Calculated properties

crystal & symmetry & system & theory & remark & electron effective mass m* [m_0] \\
\hline
SnMgGe2N4 & Cm, no. 8 & P = 10 GPa & r2SCAN & - & 0.61 \\
RbSO2F & P21/m & +2% biaxial strain in the (001) plane & LDA & doubtful & 1.91 \\
Zr2PbCaO6 & Amm2, no. 38 & - & PBEsol & doubtful & 0.83 \\
Ga2AlBAs4 & Pm & +0.75% uniaxial strain along [100] & PBE & - & 0.20 \\